[LDA] HfSn2GeO8 (Imm2): computed smallest direct gap = 1.698 eV
[HLE16] In2Rb2SiGe3O12 (No. 1), in the K2In2SiGe3O12 lattice: computed smallest direct gap = 3.669 eV
[SCAN0] Al3CuAs2Se2 (No. 115): computed smallest direct gap = 2.936 eV
[HSE] PbTe (No. 194), +1.2% (11-20) biaxial strain: computed smallest direct gap = 0.580 eV [measured: unstrained PbTe (rocksalt, Fm-3m): smallest direct gap 0.32 eV (300 K)]